- N on O's site in amorphous InGaZnO4 of low density (4.75 g/cm³), at an O site originally bonded to Ga at 1.83 Å, Ga at 1.85 Å, Zn at 1.90 Å: DD-PBE0 (remark: a learned potential made the glass; not checked against measurements, and a related check on crystals missed; one site in one model) reaction energy of filling the O vacancy (negative if favourable) (from ½N2, charge 0 when empty and -1 when filled, Fermi level at the conduction band minimum) -0.02 eV, reaction energy of filling the O vacancy (negative if favourable) (from ½N2, charge +2 when empty and -1 when filled, Fermi level at the conduction band minimum) -2.02 eV